Relaxed structures from a DFT study of these cases:
- bulk polar (Pca21) ZrO2; stress-free
- bulk bcc W; stress-free
- a shorted capacitor of polar (Pca21) ZrO2 (001) between W(110) electrodes; 8 cation planes thick, bcc W strained to fit the film, abrupt single-domain model

They can include metastable forms, forms that only their symmetry keeps from distorting, and reference structures, such as a clean host or a free molecule. Many lattices were held, and may come from another functional. Learned potentials proposed many of the starting structures, and made any amorphous part.

A periodic stack of film and electrode (102 O, 55 W and 48 Zr atoms), relaxed in r2SCAN+rVV10 with its third lattice vector free:
205
Lattice="5.2694 0 0 0 15.1772 0 -0.182 -1.2736 32.0641" pbc="T T T"
O 3.358 6.073 0.643
O 3.45 1.006 0.747
O 0.718 6.637 0.697
O 0.791 11.662 0.748
O 0.808 1.542 0.75
O 3.4 11.14 0.823
O 3.998 3.607 1.092
O 1.346 4.047 1.06
O 3.952 8.646 1.152
O 1.322 9.094 1.186
O 4.04 13.713 1.181
O 1.422 14.134 1.168
Zr 0.082 2.615 2.431
Zr 2.706 5.022 2.405
Zr 2.752 -0.053 2.474
Zr 0.078 7.692 2.459
Zr 2.712 10.048 2.492
Zr 0.118 12.696 2.47
O 4.504 0.965 3.243
O 1.859 1.615 3.215
O 4.474 6.006 3.177
O 1.844 6.67 3.204
O 4.497 11.056 3.26
O 1.862 11.712 3.267
O 3.751 3.645 3.672
O 1.122 3.989 3.665
O 3.772 8.68 3.727
O 1.132 9.036 3.741
O 3.778 13.752 3.732
O 1.143 14.097 3.723
Zr 5.054 -0.078 5.015
Zr 2.414 2.624 4.987
Zr 5.039 4.991 4.974
Zr 2.402 7.682 5.014
Zr 5.045 10.05 5.036
Zr 2.418 12.748 5.026
O 3.284 0.941 5.746
O 0.654 1.619 5.739
O 3.28 5.994 5.73
O 0.638 6.673 5.738
O 3.28 11.052 5.766
O 0.648 11.737 5.767
O 3.996 3.624 6.244
O 1.357 3.999 6.24
O 3.984 8.671 6.283
O 1.355 9.047 6.289
O 3.994 13.74 6.285
O 1.357 14.115 6.281
Zr 0.092 2.623 7.532
Zr 2.724 4.986 7.534
Zr 2.733 -0.068 7.554
Zr 0.093 7.684 7.557
Zr 2.729 10.047 7.567
Zr 0.096 12.741 7.565
O 4.496 0.936 8.281
O 1.859 1.624 8.274
O 4.486 5.997 8.285
O 1.854 6.67 8.293
O 4.502 11.043 8.287
O 1.865 11.742 8.288
O 3.776 3.622 8.801
O 1.142 3.993 8.797
O 3.785 8.674 8.829
O 1.147 9.046 8.834
O 3.783 13.737 8.827
O 1.151 14.115 8.826
Zr 5.038 -0.078 10.096
Zr 2.407 2.619 10.082
Zr 5.047 4.987 10.082
Zr 2.41 7.689 10.103
Zr 5.04 10.048 10.11
Zr 2.404 12.742 10.104
O 3.274 0.931 10.827
O 0.632 1.623 10.809
O 3.293 6.005 10.844
O 3.26 11.033 10.804
O 0.631 11.751 10.815
O 0.661 6.658 10.868
O 3.99 3.627 11.346
O 1.357 3.99 11.342
O 3.991 8.669 11.375
O 1.355 9.048 11.378
O 3.983 13.733 11.373
O 1.344 14.115 11.37
Zr 2.731 -0.092 12.641
Zr 0.081 2.62 12.621
Zr 2.718 4.991 12.626
Zr 2.737 10.054 12.647
Zr 0.109 7.697 12.656
Zr 0.107 12.747 12.654
O 1.848 1.619 13.332
O 4.527 11.017 13.307
O 1.887 11.761 13.34
O 4.462 0.956 13.404
O 4.463 6.041 13.441
O 1.845 6.643 13.454
O 3.777 3.649 13.883
O 1.13 3.987 13.872
O 3.802 8.678 13.917
O 1.18 9.039 13.925
O 3.793 13.723 13.911
O 1.159 14.134 13.92
Zr 2.428 2.591 15.123
Zr 5.013 -0.094 15.204
Zr 5.081 5.009 15.175
Zr 2.483 7.674 15.219
Zr 5.063 10.059 15.161
Zr 2.393 12.758 15.216
O 0.6 11.794 15.798
O 0.679 1.568 15.918
O 3.293 11.058 15.858
O 3.281 0.975 15.978
O 0.754 6.61 16.038
O 3.399 6.074 16.116
O 4.022 3.658 16.402
O 1.404 3.927 16.388
O 3.928 13.766 16.447
O 4.063 8.71 16.46
O 1.41 9.048 16.469
O 1.297 14.137 16.484
Zr 0.048 2.572 17.663
Zr 2.728 4.845 17.737
Zr 0.269 7.779 17.734
Zr 0.06 12.724 17.687
Zr 2.666 -0.084 17.793
Zr 2.853 10.082 17.765
O 1.85 11.799 18.19
O 4.37 0.883 18.404
O 4.621 10.974 18.398
O 1.789 6.545 18.591
O 1.658 1.527 18.775
O 0.965 4.123 18.791
O 3.611 3.268 18.858
O 3.551 13.447 18.869
O 3.962 8.395 18.966
O 1.388 9.125 19.004
O 4.283 5.84 19.074
O 0.988 14.103 19.099
W 2.073 12.53 20.214
W 4.081 1.715 20.347
W 0.832 5.652 20.275
W 3.062 7.119 20.385
W 1.114 2.888 20.468
W 4.801 11.227 20.502
W 4.479 14.172 20.518
W 1.53 0.29 20.601
W 3.629 4.451 20.587
W 0.06 8.632 20.601
W 2.424 9.93 20.713
W 3.011 -0.432 22.625
W 4.975 3.709 22.642
W 2.089 5.077 22.601
W 4.494 6.478 22.601
W 1.576 7.794 22.649
W 0.607 13.355 22.627
W 0.15 0.95 22.683
W 2.575 2.328 22.656
W 3.932 9.225 22.719
W 1.062 10.646 22.696
W 3.472 12.027 22.659
W 1.123 3.013 24.844
W 3.53 4.388 24.845
W 0.649 5.754 24.835
W 3.038 7.133 24.821
W 0.162 8.54 24.846
W 1.562 0.257 24.858
W 3.972 1.642 24.858
W 2.515 9.922 24.881
W 4.897 11.307 24.895
W 2.037 12.694 24.868
W 4.432 14.053 24.881
W 0.133 0.967 27.05
W 2.092 5.069 27.015
W 4.512 6.443 27.002
W 1.615 7.828 27.022
W 2.966 -0.425 27.076
W 2.534 2.321 27.07
W 4.95 3.7 27.079
W 3.974 9.213 27.052
W 1.093 10.63 27.11
W 3.447 11.962 27.129
W 0.555 13.362 27.089
W 3.07 7.031 29.099
W 0.275 8.545 29.124
W 4.261 -1.05 29.173
W 1.194 3.157 29.24
W 3.539 4.458 29.183
W 1.928 12.753 29.247
W 1.35 0.291 29.257
W 3.913 1.526 29.298
W 0.624 5.76 29.267
W 2.705 9.758 29.32
W 4.965 11.088 29.327
O 0.472 1.845 30.627
O 3.068 2.947 30.655
O 0.409 7.277 30.794
O 2.983 8.169 30.829
O 0.645 12.174 30.847
O 3.386 13.059 30.757
Zr 2.247 1.299 32.01
Zr 4.834 3.778 31.971
Zr 2.175 6.477 31.971
Zr 4.811 8.818 32.03
Zr 2.322 11.451 32.002
Zr 4.956 13.802 32.051

A periodic stack of film and electrode (102 O, 55 W and 48 Zr atoms), relaxed in r2SCAN+rVV10 with its third lattice vector free:
205
Lattice="5.2694 0 0 0 15.1772 0 -2.4999 2.3554 32.1442" pbc="T T T"
Zr 2.526 7.76 0.025
Zr 5.167 9.983 0.035
O 0.781 1.555 0.682
O 3.515 6.03 0.743
O 0.846 6.615 0.724
O 3.42 11.085 0.723
O 0.83 11.672 0.736
O 3.395 0.954 0.807
O 4.043 3.556 1.076
O 1.43 4.011 1.063
O 4.028 13.705 1.09
O 1.371 14.148 1.111
O 4.059 8.636 1.227
O 1.415 9.054 1.278
Zr 0.139 2.545 2.427
Zr 2.782 4.98 2.44
Zr 0.136 12.728 2.435
Zr 0.174 7.636 2.526
Zr 2.808 10.081 2.516
Zr 2.759 15.077 2.476
O 4.528 0.92 3.236
O 1.885 1.575 3.21
O 4.555 5.959 3.22
O 1.934 6.639 3.232
O 4.58 11.038 3.221
O 1.912 11.734 3.223
O 3.811 3.596 3.677
O 1.178 3.949 3.673
O 3.825 13.707 3.701
O 1.178 14.081 3.709
O 3.848 8.661 3.754
O 1.213 9.015 3.777
Zr 2.456 2.598 4.994
Zr -0.169 4.947 5.005
Zr 2.476 7.662 5.047
Zr -0.162 10.015 5.044
Zr 2.456 12.721 5.025
Zr -0.181 15.081 5.018
O 3.316 0.899 5.726
O 0.694 1.597 5.735
O 3.339 5.951 5.738
O 0.694 6.652 5.731
O 3.319 11.011 5.727
O 0.694 11.72 5.745
O 4.042 3.575 6.26
O 1.41 3.969 6.261
O 4.043 8.644 6.298
O 1.407 9.024 6.304
O 4.035 13.704 6.269
O 1.4 14.095 6.273
Zr 0.158 2.6 7.556
Zr 2.795 4.953 7.555
Zr 0.157 7.646 7.57
Zr 2.788 10.018 7.571
Zr 0.15 12.721 7.56
Zr 2.782 15.085 7.556
O 4.566 0.893 8.251
O 1.927 1.61 8.269
O 4.566 5.94 8.267
O 1.938 6.663 8.258
O 4.566 11.008 8.26
O 1.93 11.73 8.258
O 3.853 3.578 8.825
O 1.219 3.976 8.83
O 3.85 8.64 8.833
O 1.216 9.027 8.833
O 3.847 13.708 8.817
O 1.211 14.095 8.818
Zr 2.46 2.61 10.111
Zr -0.175 4.95 10.111
Zr 2.461 7.651 10.106
Zr -0.174 10.01 10.099
Zr 2.463 12.723 10.09
Zr -0.171 15.089 10.094
O 3.31 0.884 10.774
O 0.679 1.626 10.796
O 3.311 5.931 10.791
O 0.671 6.678 10.774
O 3.312 11.002 10.784
O 0.676 11.737 10.774
O 4.033 3.573 11.385
O 1.397 3.984 11.4
O 4.031 8.637 11.371
O 1.393 9.035 11.369
O 4.031 13.707 11.359
O 1.401 14.1 11.355
Zr 0.16 7.649 12.637
Zr 2.795 10.007 12.627
Zr 0.155 12.72 12.609
Zr 2.794 15.088 12.627
Zr 0.178 2.609 12.66
Zr 2.813 4.966 12.658
O 1.977 1.654 13.299
O -0.653 5.898 13.28
O 1.975 6.718 13.264
O -0.694 10.996 13.293
O 1.934 11.739 13.285
O -0.659 16.027 13.268
O 3.896 3.561 13.943
O 3.86 8.628 13.912
O 1.221 9.055 13.915
O 3.864 13.686 13.916
O 1.233 14.097 13.887
O 1.263 4.007 13.983
Zr 2.437 12.669 15.138
Zr -0.181 15.047 15.127
Zr 2.461 2.633 15.2
Zr -0.182 4.968 15.197
Zr 2.415 7.709 15.161
Zr -0.209 10.033 15.162
O 0.686 1.639 15.737
O 3.271 5.939 15.7
O 0.649 6.723 15.703
O 3.349 16.06 15.748
O 3.245 10.941 15.767
O 0.625 11.743 15.823
O 1.365 14.013 16.433
O 3.957 3.651 16.507
O 3.976 8.613 16.487
O 1.287 9.108 16.501
O 3.949 13.735 16.505
O 1.329 3.937 16.651
Zr 0.022 2.477 17.628
Zr 2.777 5.123 17.633
Zr 2.711 15.087 17.643
Zr 0.163 7.683 17.675
Zr 2.832 9.867 17.734
Zr 0.1 12.788 17.686
O -0.496 5.779 18.047
O 2.13 7.038 18.007
O 0.756 15.787 18.113
O 3.336 1.793 18.164
O -1.121 11.293 18.214
O 1.492 11.378 18.62
W -0.359 5.765 20.093
W 2.134 7.272 20.078
W 0.722 15.482 20.107
W 3.216 1.766 20.155
W -0.803 8.619 20.278
W 1.534 9.976 20.262
W -1.191 11.396 20.258
W 1.334 12.778 20.253
W 3.661 14.143 20.279
W 0.267 3.121 20.423
W 2.598 4.467 20.408
W -1.692 6.552 22.417
W 0.693 7.893 22.386
W 3.076 9.289 22.412
W 0.227 10.7 22.42
W 2.626 12.064 22.435
W -0.214 13.462 22.427
W 2.176 14.844 22.41
W -0.7 16.192 22.444
W 1.687 2.37 22.463
W -1.199 3.791 22.475
W 1.188 5.21 22.454
W 2.635 4.476 24.646
W -0.247 5.861 24.633
W 2.139 7.231 24.617
W -0.738 8.618 24.59
W 1.649 10 24.616
W -1.218 11.383 24.625
W 1.192 12.764 24.623
W -1.673 14.134 24.623
W 0.733 15.509 24.618
W 3.133 16.892 24.634
W 0.255 3.092 24.651
W 1.718 2.439 26.842
W -1.689 6.532 26.804
W 0.701 7.931 26.83
W 3.066 9.306 26.769
W 0.215 10.683 26.819
W -0.255 13.444 26.836
W 2.148 14.811 26.838
W -0.68 16.225 26.819
W -1.155 3.815 26.884
W 1.201 5.12 26.887
W 2.599 12.074 26.851
W 2.114 7.169 28.898
W -0.883 8.675 28.902
W -1.234 11.375 28.923
W 0.711 15.535 28.888
W -2.022 16.891 28.931
W -0.265 6.019 29.022
W 2.786 4.475 29.124
W 1.562 10.001 29.123
W 1.169 12.616 29.096
W -1.68 14.302 29.064
W 0.423 2.963 29.179
O 0.046 14.057 30.23
O -1.356 3.136 30.309
O 2.822 8.521 30.284
O 0.279 9.038 30.424
O 2.491 13.4 30.413
O -1.541 5.708 30.638
O 1.004 6.479 30.61
O 1.471 3.949 30.666
O -1.85 15.831 30.726
O 0.802 16.636 30.713
O 1.296 11.277 30.788
O -1.314 11.239 30.897
Zr 0.022 4.913 32.046
Zr 2.524 17.488 31.959
Zr 2.619 7.359 32.093
Zr -0.06 15.11 32.09
